Simulation summary

LAK on r2SCAN geometries predicts that an O atom (bonded to 4 Zn; 2.78 Å from the defect) at an O vacancy with one H 4.0 Å away (charge -1; as H on metal; the missing O was bonded to 1 In, 1 Ga and 1 Zn; the metals nearest to the vacant site are Ga at 1.4 Å, In at 1.7 Å, Zn at 2.2 Å, Zn at 3.3 Å and In at 3.5 Å) in InGaZnO4 (amorphous) (remark: such values missed their lab check; a learned potential made the glass; metals trap two of the electrons, and in HSE06 such forms are almost never as stable as charge +1) has an electric quadrupole coupling constant C_Q of the O-17 nucleus of 2.50 MHz.
RPBE//rev-vdW-DF2 gives the reaction Ru(C2H5)Cp(CO)2* → Ru(C2H4)Cp(CO)2* + H* on Ru(10-15) precovered with 11.8 H per nm² (1.69 nm² of surface per periodic cell) (remark: the barrier may be too high, as the path starts above the reactants' lowest state) a transition-state level on the energy profile, with the gas-phase reactant as zero of 2.17 eV.
HSE06-D3//r2SCAN+rVV10 gives BCl3 adsorbed on bare α-Al2O3(1-102) (coverage 0.82 per nm², intact) (remark: not checked against measurements) an adsorption energy (negative if bound) of -2.90 eV.
HSE06 on r2SCAN geometries predicts that a Ga atom (bonded to 5 O at 1.91 to 2.17 Å) in amorphous indium gallium oxide with an atomic In:Ga ratio of 1:5 (non-defective cell, melt-quench realization 8) (remark: such values missed their lab check; a learned potential made the glass) has a ⁷¹Ga quadrupolar coupling constant C_Q of 17.1 MHz.
r2SCAN+rVV10 gives one Kr atom in amorphous La2Si2O7 (at one cell's lowest site, centred 1.35 Å from the nearest atom of the undisturbed glass, closest contact Kr to O 3.02 Å, at rest) (remark: a learned potential made the glass; bonds of the glass change; counted from a lower form of the glass) a net Bader charge of the krypton atom of 0.00 e, a Δr_max of the host atoms of 2.50 Å and a glass strain energy of 0.35 eV.
optB86b-vdW on r2SCAN geometries gives molybdenum diffusion via vacancies in VN (P-6m2) (substituting for V, as a complex with a vacant V site) (remark: not checked against measurements; activation energies built on it missed their lab check) a migration energy along [001] of 3.06 eV, an upper-bound activation energy for migration in three dimensions of 3.76 eV and a maximum saddle-point energy of the dopant-moving jumps, with the lowest dopant–vacancy pair as zero of 3.06 eV.
RPBE ΔSCF on r2SCAN+rVV10 geometries gives a surface Ni atom (bonded to H and 4 Si, and to Si of the adsorbate; 0.2 Å above the adsorbate-free surface's top heavy atom) beside intact adsorbed SiH3(NEt2) on bare NiSi(010), in the setting Pnma, whose b is the shortest axis (coverage 0.89 per nm²) (remark: its lab check passed, but had no case like this; the thin slab distorts; the surface is metastable, as it has a lower form; its calibration, in a metal, may not carry over) a Ni 2p3/2 core-level binding energy (CLBE, Fermi-level reference, aligned to one measured peak) of 853.70 eV.
r2SCAN on r2SCAN+rVV10 geometries predicts that 2H-WS2 (P63/mmc) with a substitutional Se_S density of 3.7×10²⁰ cm⁻³ (1% of the S sublattice) (periodically doped bulk layered solid, neutral dopants, cell held at the pristine r2SCAN+rVV10 size and shape, no spin-orbit interaction) (remark: the same calculation in HSE06 missed its lab check) has a computed Eg(doped) − Eg(undoped), taken between host-like band edges of -0.004 eV.